Computed values

We ran HISS on NbSe$_2$ (space group P4$_2$/mnm, #136) and found that its DOS within ~0.2 eV of E$_F$ is 0.426 states/eV per atom.
When Sn$_2$TaHf$_3$ (space group P$\bar{3}$m1, #164) is calculated with PET-OMAD-S (machine-learned potential), the enthalpy of formation is -0.28 eV per atom.
When CsICl$_6$ (space group R$\bar{3}$, #148) (-3% biaxial strain in the (0001) plane) is calculated with r2SCAN meta-GGA, the theoretical direct gap E$_g$,dir is 2.705 eV.
When BeHgZn2Te4 (space group R3m) is calculated with r2SCAN meta-GGA, the theoretical direct gap E$_g$,dir is 0.956 eV.
When MgZnMo2As4 (space group P-3m1) is calculated with MACE-MPA-0 (machine-learned potential) (remark: doubtful: it relaxed to a cell whose proportions differ from the given one's by over 8%), the elastic constant C$_{44}$ is 41.86 GPa, the Poisson's ratio from the Hill-averaged bulk and shear moduli is 0.329, the longitudinal wave speed c$_L$ in a polycrystal is 4.466 km s⁻¹, the isotropic aggregate V$_S$ is 2.256 km s⁻¹ and the elastic-constant Debye temperature T$_D$ is 287.6 K.
When V6RuCo (space group Pm-3) (+1% uniaxial strain along [001]) is calculated with r2SCAN meta-GGA, the DOS within ~0.2 eV of E$_F$ is 0.777 states/eV per atom, the energy difference ΔE with respect to the unstrained lattice is 1.281 meV per atom and the σ$_{uniaxial}$ (tensile > 0) is 3.533 GPa.
We ran HSE06 hybrid DFT on CoTi$_3$Hf$_3$SeS (space group P$\bar{6}$, #174) (+0.8% biaxial strain in the (0001) plane) and found that its DOS within ~0.2 eV of E$_F$ is 0.395 states/eV per atom, its energy difference ΔE with respect to the unstrained lattice is 1.639 meV per atom and its mean in-plane stress (negative in compression) is 1.992 GPa.
We ran r2SCAN meta-GGA on GaNi$_6$Al (space group P4/mmm, #123) and found that its DOS within ~0.2 eV of E$_F$ is 0.561 states/eV per atom, its spin polarisation near the Fermi level is -62.12 % and its largest local spin magnetic moment μ$_{spin}$ is 0.360 μB.
When Al$_5$InP$_5$Sb (space group Cm, #8) is calculated with r2SCAN meta-GGA, the lattice parameter along the a axis is 13.27 angstrom, the cell length b is 3.998 angstrom, the lattice parameter c is 11.32 angstrom, the volumetric mass density is 3.219 g cm⁻³, the mean nearest-neighbour (NN) spacing is 2.401 angstrom and the lattice angle β of the conventional cell is 115.3 °.
We ran PET-OMAD-S (machine-learned potential) on ZnLiKTe$_2$ (space group I$\bar{4}$m2, #119) and found that its compression modulus is 23 GPa.
We ran DFT (PBEsol) on Ni$_5$Fe (space group Pmmm, #47) (+1.12% shear strain between [001] and [010]) and found that its mean nearest-neighbour (NN) spacing is 2.447 angstrom, its shortest Fe nearest-neighbour distance is 2.452 angstrom and its maximum distance from Fe to its first-shell neighbors is 2.471 angstrom.
We ran r2SCAN meta-GGA on FeMn$_2$Si (space group P4/mmm, #123) (remark: doubtful: it relaxed to a cell whose proportions differ from the given one's by over 8%) and found that its theoretical E$_g$ is 0.00 eV.